compound; space group; theory; result
gallium aluminum nitride (GaAl4N5); #71; DFT-PBEsol; "lowest zone-center optical phonon frequency (negative if imaginary) 166.3 cm^-1; average electronic part of the relative permittivity 5.613; directionally averaged lattice thermal conductivity κ_L at 300 K 27.96 W m⁻¹ K⁻¹; average lattice thermal conductivity of the isotopically pure crystal at 300 K 28.11 W m⁻¹ K⁻¹; long-wavelength index of refraction (isotropic average) 2.369"
titanium gallium nitride (Ti2GaN); #160; PET-OMAD-S (machine-learned potential); lowest zone-center optical phonon frequency (negative if imaginary) 114.6 cm^-1
K3SbSe3; R3m; DFT-PBEsol; B_0 15 GPa
CsHS; #11; DFT (LDA); computed direct gap E_g,dir 2.983 eV